compound	space group	case	functional	remark	result
GaZr<sub>2</sub>N	R-3m, rhombohedral	-	GGA-PBEsol	-	lowest optical phonon at the zone centre (negative if imaginary) 122.7 cm⁻¹; resistivity from phonons at 300 K (in the basal plane) 28.02 μΩ cm; resistivity from phonons at 300 K (along c) 30.91 μΩ cm; electron-phonon coupling constant λ 0.430; electrons' mean free path at 300 K 6.486 nm
MoNb<sub>5</sub>	Cmmm, orthorhombic	-3.6% uniaxial strain along [010]	r²SCAN+SOC	-	volume 18 Å³/atom
LiIBr2	P63/mmc, No. 194	+2% uniaxial strain along [1-100], other dimensions held	revPBE0	-	theoretical band gap 2.6 eV
AsSbSeTe<sub>2</sub>	C2/m, monoclinic	-	HSE06+D3(BJ)	-	volume 27 Å³/atom
ordered BaSe<sub>0.75</sub>Te<sub>0.25</sub>	I4/mmm, tetragonal	+0.5% uniaxial strain along [110]	WC	-	volume 37 Å³/atom
Zn<sub>3</sub>S<sub>2</sub>Se	R3m, rhombohedral	+4.5% biaxial strain in the (0001) plane	r²SCAN	-	volume 22 Å³/atom
ordered BaZr<sub>0.5</sub>Ti<sub>0.5</sub>O<sub>3</sub>	Fm-3m, cubic	+0.75% uniaxial strain along [111]	optB88-vdW	-	volume 14 Å³/atom
Y<sub>2</sub>SiC<sub>2</sub>N<sub>6</sub>	C2/m, monoclinic	-	LDA	doubtful: it includes the strain energy of another functional's geometry	energy of mixing from Y2C3N6 and Y2Si3N6 in the C2/m structure 276.8 meV/atom
RuGe<sub>2</sub>	C2/m, monoclinic	+0.5% uniaxial strain along [100]	HSE	-	energy relative to the unstrained cell 0.390 meV/atom; uniaxial stress, positive in tension 1.653 GPa
Sn<sub>2</sub>SrSb<sub>2</sub>	R-3m, rhombohedral	-	GGA-PBEsol	doubtful: the cell is unstable against strain in DFT	elastic constant C11 45.58 GPa; elastic constant C12 22.72 GPa; elastic constant C13 17.48 GPa; elastic constant C33 36.14 GPa; elastic constant C44 -9.88 GPa
InCuAg	I4mm, tetragonal	-	MS-PBEl	-	density of states within about 0.2 eV of the Fermi level 0.242 states/eV per atom; mean Fermi velocity 12.02 10⁵ m/s
Ba<sub>3</sub>O<sub>2</sub>Se	P-3m1, trigonal	-	LDA	-	mean electron effective mass 0.47 m_e
InAg<sub>5</sub>F<sub>8</sub>	C2/m, monoclinic	-	GGA-PBEsol	-	formation energy -1.3 eV/atom
ordered In<sub>0.5</sub>Al<sub>0.5</sub>P<sub>0.25</sub>Sb<sub>0.75</sub>	P-4m2, tetragonal	-	GGA-PBEsol	without LO-TO splitting	highest zone-center phonon frequency 332 cm-1
Y<sub>2</sub>B<sub>2</sub>O<sub>4</sub>SeS	Cm, monoclinic	-	optB88-vdW	-	volume 19 Å³/atom
BaSr2CaS4	P2/m	-	GGA-PBEsol	-	theoretical band gap 2.1 eV